Simulation summary

## extra Ge atom in H-free amorphous silicon oxycarbide with 9% C, charge state +2, ground-state site in each structural model, averaged over models
DFT-r2SCAN results
remark: the glass is a bond-switching model
Bader partial charge of germanium: 1.44 e
spin moment of the whole cell (N↑ − N↓): 0.0 Bohr magnetons

## RuTi (Pm-3m), vacancy-mediated migration of germanium, substitutional on the Ti site, paired with V_Ti
DFT-r2SCAN results
Bader charge of Ge in the lowest-energy configuration: -0.01 e
local magnetic moment on Ge in the most stable configuration: 0 Bohr magnetons
relaxation volume in the lowest-energy state: -8.3 Å^3
minimum Ge-Ru distance in the ground state: 2.62 Å
minimum Ge-Ti distance in the ground state: 3.01 Å

## MoP (P-6m2), Ge migration by the vacancy mechanism, on Mo's site, paired with a vacancy of Mo
DFT-r2SCAN results
remark: a structure wasn't relaxed in its final electronic state
Bader charge of Ge in the lowest-energy configuration: 0.65 e
local magnetic moment on Ge in the most stable configuration: 0 Bohr magnetons
relaxation volume in the lowest-energy state: 5.6 Å^3
minimum Ge-P distance in the ground state: 2.23 Å
minimum Ge-Mo distance in the ground state: 2.43 Å

## an extra Ge atom in organosilicate glass (SiCOH) with one methyl group to three Si, charge 0, mean over cells
DFT-r2SCAN results
remark: the glass is a bond-switching model
Bader charge on the germanium (Ge) atom before migration: 1.06 e
initial-state total magnetic moment for migration: 0.0 Bohr magnetons
distance between Ge and the closest neighboring atom in the initial configuration for migration: 1.57 Å
glass strain energy at the initial minimum of the migration path: 6.46 eV

## TaN (P-6m2), Ge migration by the vacancy mechanism, on N's site, paired with a vacancy of N
DFT-r2SCAN results
net Bader charge of the Ge atom in the transition state: -1.06 e
local magnetic moment on Ge in the transition state: 0 Bohr magnetons
relaxation volume ΔV_rel at the transition state: 15.8 Å^3
minimum Ge-Ta distance at the transition state: 2.34 Å
minimum Ge-N distance at the transition state: 2.94 Å

## Ge on Ta's site in amorphous Ta75Si25, mean over sites
DFT-r2SCAN results
remark: a learned potential made the glass
Bader partial charge of germanium: -0.83 e
Bader volume of Ge: 17.6 Å^3
Ge magmom: 0 Bohr magnetons
d_min(Ge–X), X = any neighbouring atom: 2.50 Å

## germanium-I, bismuth-arsenic pair (Bi_Ge–As_Ge), at the measured lattice, charge 0, atom: Ge with 1 As at 2.44 Å and 3 Ge at 2.45 to 2.46 Å, 2.4 Å from the defect
DFT-r2SCAN results
Ge Bader charge q (ground state): 0.08 e
Bader charge difference Δq of Ge (defective minus pristine crystal): 0.08 e